Q: What does r2SCAN meta-GGA give for Sr3Pt2Zn3 [Cmcm]?
A: The elastic stiffness C44 is 17.6 GPa, the elastic stiffness C55 is 27.4 GPa and the elastic stiffness C66 is 20.5 GPa.